3-fold coordinated VO with a neighboring Sc atom in HfO2 for Δμ(O) = −3 eV / HSE / thermal trap depth of the first electron 1.73 eV / first-electron relaxation energy 1.18 eV / effective correlation energy U 0.617 eV / Eb 0.913 eV